GGA-PBEsol gives BaCaHf2O6 in P4/mmm an electron effective mass of 0.47 electron masses. GGA-PBE predicts that GaAlBN3 in C2221 has an electron effective mass of 0.38 electron masses. r2SCAN meta-GGA gives B3PAs2 in Imm2 (remark: doubtful) an electron effective mass of 0.30 electron masses. GGA-PBE predicts that K1 La1 Mg1 Mo1 O6 in F4̄3m has an electron effective mass of 1.05 electron masses. GGA-PBEsol predicts that SrCaSn2O6 in Fm-3m has an electron effective mass of 0.21 electron masses. GGA-PBEsol gives O5 Sn1 W1 in Pm an electron effective mass of 0.50 electron masses. GGA-PBEsol gives Ga3 In2 N5 in C2 an electron effective mass of 0.08 electron masses. PW91 predicts that a sheet of Cu2WS2Se2 has an electron effective mass of 1.13 electron masses. GGA-PBE gives O6 Pb2 Sc1 Ta1 in Amm2 (+4.5% (100) biaxial strain, out-of-plane dimension fixed) an electron effective mass of 0.43 electron masses. GGA-PBEsol predicts that Al2 Ba1 Hf1 O6 in P4/mmm has an electron effective mass of 0.53 electron masses. DFT-LDA predicts that 2H ε-GaSe has an electron effective mass of 0.08 electron masses. Experimentally, GaSe (phase not stated) has an electron mass of 1.6 m_e (along c). GGA-PBEsol predicts that Ge3 O8 Ti1 in C2/m has an electron effective mass of 1.21 electron masses.